Calculated properties

As₂Te₃ (R3̄c), lattice fixed to that of Sb₂Te₃
functional: HSE06
calculated band gap: 0.73 eV
measured: unstrained As2Te3 (monoclinic, C2/m): band gap 1.0 eV (0 K)

LiHf₂Cl₆ (P3̄1m), P = 1 GPa
functional: r2SCAN
calculated band gap: 0.00 eV

Al₄ZrHfO₁₀ (Amm2)
functional: MVS
calculated band gap: 5.60 eV

Cs2Cu2Cd2Se3S (Cm), +2.25% uniaxial strain along [100], other dimensions held
functional: HSE06
calculated band gap: 2.77 eV

CrInTe₄ (P2/m), uniaxial strain ε = -3% along [010]
functional: HSE06
remark: doubtful: it relaxed to a cell whose proportions differ from the given one's by over 8%
calculated band gap: 0.00 eV

Nb₂MnFeIr₂Al₂ (P4̄m2), biaxially strained by +1.5% in the (001) plane, cell otherwise fixed
functional: HSE06
calculated band gap: 0.00 eV

CsNa2AsSe4 (I-42m), on the lattice of CsNa2SbSe4
functional: RS-DDH
calculated band gap: 2.82 eV

MgCdGe (F4̄3m), uniaxial strain ε = +0.75% along [111]
functional: WC
calculated band gap: 0.00 eV

C6H5NO3 (P21/m)
functional: CAM-B3LYP
calculated band gap: 6.86 eV

kotulskite (PdTe)
functional: MS2
calculated band gap: 0.00 eV
measured: band gap 0 eV (NiAs type, a metal, no gap)

K2Ge2F4ICl (Pm)
functional: DD-PBE0
calculated band gap: 5.55 eV

Zr2Fe8SiGe3 (Amm2), spins ferromagnetic
functional: HSE06
calculated band gap: 0.00 eV

C₄H₅N₃O₂ (P1), +2% strain along [010], no Poisson relaxation
functional: r2SCAN
calculated band gap: 2.57 eV

VTe2 (Pa-3)
functional: HSE06
calculated band gap: 1.43 eV

Ca₃HfTiO₇ (I4mm), P = 16 GPa
functional: LAK
calculated band gap: 2.57 eV

LaAlSiO₅ (C2/c)
functional: DD-r²SCANH
calculated band gap: 8.19 eV

Hf4Ni3 (P6/mmm), on the lattice of Ta4Ni3
functional: PBEsol
calculated band gap: 0.00 eV

C23H6F10O2S2 (P-1), at 2 GPa
functional: HSE06+D3(BJ)
calculated band gap: 1.70 eV

Mg₄GaPb (Imma)
functional: BEEF-vdW
calculated band gap: 0.00 eV

CoNiCu (I4mm)
functional: rMGGAC
calculated band gap: 0.00 eV

C₂₅H₂₀BrNO₃ (P1)
functional: HISS+SOC
calculated band gap: 4.65 eV

WRh (Amm2)
functional: HSE06
calculated band gap: 0.00 eV
measured: WRh (phase not stated): band gap 0 eV (a metal, no gap)

CsMg₃ZnPAs₂ (Pmm2)
functional: PBEsol
calculated band gap: 0.97 eV

Hf₄ZrTi₃O₄ (Cm)
functional: TM
calculated band gap: 0.00 eV

rhombohedral Bi₂Se₃, uniaxial strain ε = -1% along [112̄0]
functional: HSE06+D3
calculated band gap: 0.93 eV
measured: unstrained Bi2Se3 (tetradymite, R-3m): band gap 0.27 eV (298 K)

Nb₂CoIr (Pmn2₁)
functional: r2SCAN
calculated band gap: 0.00 eV

NaLi₂Ba₃SbBi₂ (Amm2)
functional: HSE06
calculated band gap: 1.16 eV

CuP₂CrSe₆ (C2)
functional: HSE06
calculated band gap: 1.37 eV

GdOH (R3̄m)
functional: PBEsol
calculated band gap: 1.88 eV

ScAgLi₂ (Fm3̄m), lattice fixed to that of ScAgZn₂
functional: HSE06
calculated band gap: 0.00 eV

Rb₂KAg₃Sb₂ (R3̄m), +2% isotropic strain within the (101̄0) plane
functional: GW (G0W0@r²SCAN)
calculated band gap: 1.99 eV

C₁₆H₈N₂ (P1̄), P = 1 GPa
functional: HSE06+D3
calculated band gap: 2.05 eV